crystal & case & theory & remark & isotropic ¹³C hyperfine coupling a [MHz] & axial ¹³C hyperfine coupling b (A∥ = a + 2b) [MHz] & net spin on the atom (in its Voronoi cell) [electrons] \\
\hline
diamond (carbon) & Cd at a substitutional site (Cd$_{\mathrm{C}}$), charge -1, spin 1/2, about C3v symmetry, nucleus: C with 3 C at 1.48 to 1.50 Å and 1 Cd at 1.90 Å, 3.09 Å from the atom with the most spin, mean of 3 alike & PBEsol on HSE06 geometries & a mean over unlike nuclei or directions & 3.64 & 8.37 & 0.071 \\